Zr2InAl (space group P4/mmm)
functional: PET-MAD-S 1.6 (machine-learned potential)
lowest optical phonon at the zone centre (negative if imaginary): 99.42 cm⁻¹

InGaP2 (space group Cmmm), P = 1.5 GPa
functional: LDA
volume: 23.0 Å³/atom

GaSb4P2As3 (space group I-4m2)
functional: LDA
remark: without LO-TO splitting
highest zone-center phonon: 341 cm-1

InBiTa2O8 (space group P-1), -0.8% biaxial strain in the (001) plane
functional: r2SCAN
lowest optical phonon at the zone centre (negative if imaginary): 53.43 cm⁻¹

Ce3CrN (space group Pm-3m)
functional: r2SCAN
remark: doubtful; without LO-TO splitting
highest zone-center phonon: 319 cm-1

Cs2AgAuTe2 (space group P-6m2)
functional: PBEsol
remark: without LO-TO splitting
highest zone-center phonon: 146 cm-1

KIrS2 (space group P63/mmc)
functional: TPSS
computed band gap: 1.27 eV

LaPtGe3 (space group I4mm), uniaxially strained by -1.5% along [001]
functional: r²SCAN+SOC
volume: 20.2 Å³/atom

NaTlZnS2 (space group C2/m)
functional: PET-OMAD-S+D3(BJ) (machine-learned potential)
lowest optical phonon at the zone centre (negative if imaginary): 36.00 cm⁻¹

ScCu4Al (space group F-43m)
functional: HSE06
formation energy: -0.30 eV/atom

BaCu2O2 (space group I4_1/amd)
functional: PBEsol
bulk modulus: 77 GPa

Cd2I3Cl3 (space group C2)
functional: N12
elastic Debye temperature: 61.01 K

SnPb4S2Se3 (space group Imm2)
functional: PET-OMat-S (machine-learned potential)
formation energy: -0.53 eV/atom

Pd3FeAg2 (space group P4/mmm)
functional: PBEsol
remark: doubtful: it relaxed to a cell whose proportions differ from the given one's by over 8%
magnetic moment: 0.60 μB/atom

Mg2CdZnTe2Se2 (space group Pmm2)
functional: r²SCAN+D3(BJ)-ATM
mean electronic relative permittivity: 5.755
long-wavelength refractive index (mean over directions): 2.399

VRh (space group P2/m), (001)-plane biaxial strain: +1%
functional: r2SCAN
density of states within about 0.2 eV of the Fermi level: 0.718 states/eV per atom
energy relative to the unstrained cell: 3.717 meV/atom
mean in-plane stress, positive in tension: 4.225 GPa